Calculated properties

compound, symmetry, system, theory, result
monoclinic B3 Ca5 F1 O9, Cm, strained +2.25% in shear between [100] and [010], hybrid DFT (HSE06), theoretical energy band gap 6.02 eV
tetragonal At2 Cl2 Cs2 Ge1, I4/mmm, -, PET-MAD-S 1.6 (machine-learned potential), bulk modulus 14 GPa
trigonal Ba3 Fe2 O9 Sc1, P-3m1, -, DFT-PBEsol, E_form -2.38 eV/atom
rhombohedral Cr2 Mn1 Se6 Si1, R3, -, hybrid DFT (HSE06), net magnetic moment μ 1.10 μB/atom
HfNbCPb, P-3m1, -, DFT (r2SCAN), atomic volume 17.3 Å3/atom
hexagonal Er1 N4 Ti3, P63/mmc, -, BEEF-vdW, theoretical energy band gap 0.00 eV
trigonal ordered Mg0.5Zn1.5PbTe3, P3m1, -, HLE16, m_e* 0.81 m_0
Hf6SnSi, Pm-3, on the lattice of Hf6WSi, DFT (r2SCAN), Poisson's ratio from the Hill-averaged bulk and shear moduli 0.317; longitudinal acoustic velocity (polycrystalline average) 4.048 km s⁻¹; transverse elastic wave velocity in the polycrystal 2.095 km s⁻¹; θ_D from the mean sound velocity 257.8 K
tetragonal Cl1 O4 Sb2 Y1, P4/mmm, -, DFT (r2SCAN), theoretical energy band gap 1.14 eV
rhombohedral Be1 S4 Te2 Zn5, R3, -, DFT-PBEsol, E_form -0.61 eV/atom
cubic Al1 Ir1 Li1 Nb1, F-43m, -, DFT-PBEsol, E_form -0.65 eV/atom
rhombohedral Gd1 Sb2 Y1, R-3m, in the GdYAs2 lattice, DFT-PBEsol, DOS near E_F (about ±0.2 eV) 0.182 states/eV per atom; mean carrier speed at the Fermi energy 6.790 10⁵ m/s; spin polarisation near the Fermi level -1.44 %; largest on-site spin moment 6.788 μB
tetragonal lanthanum niobate (LaNbO4), I41/amd, -, SevenNet-l3i5+D3(BJ) (machine-learned potential), G_H 32.47 GPa; aggregate Young's modulus Y (VRH) 88.78 GPa; elastic constant C11 187.9 GPa; elastic constant C12 51.63 GPa; elastic constant C13 76.87 GPa; elastic constant C33 228.7 GPa
Nb4GaC3, P63/mmc, "+1.6% biaxial strain in the (0001) plane, other dimensions held", DFT (r2SCAN), mean nearest-neighbour (NN) spacing 2.299 Å; shortest bond length from Nb to its first coordination sphere 2.185 Å; largest Nb–ligand distance in the first coordination shell 2.282 Å
sigma-phase Ta2Al, -, (110) in-plane biaxial strain of +1.2%, EAM (force field), strain-induced change in total energy 3.456 meV/atom; average in-plane stress (tensile positive) 2.549 GPa
BaLuCuNiO5, P4mm, -, DFT (r2SCAN), E_form -2.20 eV/atom